r2SCAN gives Sr5Ga6O14 (Cmc2_1, orthorhombic) a G-modulus of 25 GPa and a Young modulus of 68 GPa.